Simulation summary

crystal, symmetry, experiment, theory, bulk modulus B [GPa]
InTe, Fm-3m, bulk modulus 69.7 GPa (6-coordinate), LDA, 54
HgZn5S4Se2, P3m1, -, PET-OMat-S (machine-learned potential), 60
GdGaAl3, I4mm, -, PBEsol, 77
NaCa3Zn2, P4mm, -, r2SCAN, 20